Computed values

dissociative electron attachment to gas-phase HN3 forming NH⁻ and N2, parent molecule: hydrazoic acid
functional: PBE0-D3(BJ)//ωB97X-D3(BJ)
remark: not checked against measurements
thermochemical threshold E_th(0 K): 0.77 eV

the gas-phase dissociative electron attachment e⁻ + SiOClBr → SiOCl⁻ + Br
functional: r²SCAN-D4//ωB97X-D3(BJ)
remark: not checked against measurements
thermochemical threshold E_th(0 K): 0.66 eV

gas-phase dissociative ionization e⁻ + Ni(C2Me2)(CO)3 → Ni(C2Me2)(CO)2⁺ + CO + 2 e⁻, C2Me2: 2-butyne
functional: ωB97M-V//ωB97X-D3(BJ)
remark: not checked against measurements; far from the other functionals; the double hybrid and the other functionals disagree
thermochemical threshold E_th(0 K): 7.32 eV

the gas-phase dissociative ionization e⁻ + LaCp3 → LaCp2 + Cp⁺ + 2 e⁻
functional: ωB97M-V//ωB97X-D3(BJ)
remark: not checked against measurements
thermochemical threshold E_th(0 K): 12.70 eV

dissociative (e,2e) reaction of gas-phase VOBr2 leading to neutral VBr2 and the O⁺ ion
functional: B2GP-PLYP-D3(BJ)//ωB97X-D3(BJ)
remark: not checked against measurements
thermochemical threshold E_th(0 K): 19.85 eV

gas-phase electron-impact dissociative ionization CH2(SiH3)2 + e⁻ → SiH3CH2SiH2⁺ (rearranged) + H + 2e⁻, parent molecule: 1,3-disilapropane
functional: CCSD(T)//ωB97X-D3(BJ)
remark: not checked against measurements
thermochemical threshold E_th(0 K): 10.56 eV

the gas-phase dissociative electron attachment e⁻ + NHBr → NH + Br⁻
functional: B2GP-PLYP-D3(BJ)//ωB97X-D3(BJ)
remark: not checked against measurements
thermochemical threshold E_th(0 K): -1.20 eV

gas-phase DEA pathway of CuF(NH2) with CuF⁻ as the ionic fragment and NH2 as the neutral fragment
functional: r²SCAN-D4//ωB97X-D3(BJ)
remark: not checked against measurements; the double hybrid and the other functionals disagree
thermochemical threshold E_th(0 K): 1.58 eV

gas-phase dissociative electron attachment e⁻ + RhMeCl → RhCl + CH3⁻
functional: PBE0-D3(BJ)//ωB97X-D3(BJ)
remark: not checked against measurements
thermochemical threshold E_th(0 K): 2.20 eV

gas-phase dissociative ionization e⁻ + AlH2(SiMe3) → AlH2⁺ + SiMe3 + 2 e⁻
functional: ωB97M-V//ωB97X-D3(BJ)
remark: not checked against measurements
thermochemical threshold E_th(0 K): 9.95 eV

dissociative electron attachment to gas-phase BBr2(SH) forming SH⁻ and BBr2
functional: CCSD(T)//ωB97X-D3(BJ)
remark: not checked against measurements
thermochemical threshold E_th(0 K): 2.17 eV

gas-phase dissociative electron attachment e⁻ + MgCp(SMe) → MgCp⁻ + SMe
functional: r²SCAN-D4//ωB97X-D3(BJ)
remark: not checked against measurements
thermochemical threshold E_th(0 K): 2.38 eV

e + SnF(NH2)2 → F + Sn(NH2)2+ + 2e (dissociative ionization, gas phase)
functional: B2GP-PLYP-D3(BJ)//ωB97X-D3(BJ)
remark: not checked against measurements
thermochemical threshold E_th(0 K): 11.50 eV

the gas-phase dissociative electron attachment e⁻ + ZrCl4(thf) → ZrCl4⁻ + THF, thf: tetrahydrofuran
functional: ωB97M-V//ωB97X-D3(BJ)
remark: not checked against measurements
thermochemical threshold E_th(0 K): -0.71 eV

gas-phase ion-pair formation e⁻ + GeCl2(NMe3) → GeCl2⁻ + NMe3⁺ + e⁻
functional: ωB97M-V//ωB97X-D3(BJ)
remark: not checked against measurements
thermochemical threshold E_th(0 K): 7.45 eV

the gas-phase ion-pair formation e⁻ + BH2(NEt2) → BH2⁻ + NEt2⁺ (rearranged) + e⁻
functional: PBE0-D3(BJ)//ωB97X-D3(BJ)
remark: not checked against measurements; a ground state's spin is unsure
thermochemical threshold E_th(0 K): 10.21 eV

gas-phase dissociative ionization e⁻ + allyl → CH2CHCH + H⁺ + 2 e⁻, parent molecule: allyl radical
functional: ωB97M-V//ωB97X-D3(BJ)
remark: not checked against measurements
thermochemical threshold E_th(0 K): 18.11 eV

gas-phase ion-pair formation e⁻ + SiH(NsBu2) → Si(NsBu2)⁺ + H⁻ + e⁻
functional: B2GP-PLYP-D3(BJ)//ωB97X-D3(BJ)
remark: not checked against measurements
thermochemical threshold E_th(0 K): 8.39 eV

e + HfOCl → Cl + HfO+ + 2e (dissociative ionization, gas phase)
functional: CCSD(T)//ωB97X-D3(BJ)
remark: not checked against measurements
thermochemical threshold E_th(0 K): 11.98 eV

the gas-phase dissociative ionization e⁻ + WOCl4(NHMe2) → WOCl4⁺ + HNMe2 + 2 e⁻
functional: ωB97M-V//ωB97X-D3(BJ)
remark: not checked against measurements
thermochemical threshold E_th(0 K): 11.48 eV

gas-phase dissociative electron attachment e⁻ + MoCl3(NEtMe) → MoCl3 + NEtMe⁻
functional: PBE0-D3(BJ)//ωB97X-D3(BJ)
remark: not checked against measurements
thermochemical threshold E_th(0 K): 2.34 eV

dissociative (e,2e) reaction of gas-phase ZrF4(AsH3) leading to neutral ZrF3(AsH3) and the F⁺ ion
functional: B2GP-PLYP-D3(BJ)//ωB97X-D3(BJ)
remark: not checked against measurements
thermochemical threshold E_th(0 K): 24.11 eV

gas-phase DEA pathway of FeF(CO)2 with FeF(CO)⁻ as the ionic fragment and CO as the neutral fragment
functional: CCSD(T)//ωB97X-D3(BJ)
remark: not checked against measurements; a ground state's spin is unsure; spin-contaminated
thermochemical threshold E_th(0 K): -0.81 eV

polar dissociation of an isolated SiHF2Cl molecule to SiF2Cl⁺ and H⁻ by electron impact
functional: ωB97M-V//ωB97X-D3(BJ)
remark: not checked against measurements
thermochemical threshold E_th(0 K): 11.84 eV